crystal & symmetry & case & functional & remark & hafnium-177 hyperfine interaction tensor eigenvalue closest to zero [MHz] & ¹⁷⁷Hf A-tensor eigenvalue of intermediate magnitude [MHz] & ¹⁷⁷Hf HFC principal value A$_{ii}$ (greatest in magnitude) [MHz] \\
\hline
o-hafnium dioxide & Pca2$_1$ & point defect La$_\text{Hf}$, charge +1, spin 1, about C1 symmetry, nucleus: Hf with 7 O at 2.02 to 2.30 Å, 5.13 Å from the atom with the most spin, mean of 2 alike & hybrid DFT (HSE06) & a lower, rearranged state exists; the defect's images may have set the spin's place; the electron may be partly the host's own; the isotropic part lacks core polarization & -11.7 & -12.5 & -13.6 \\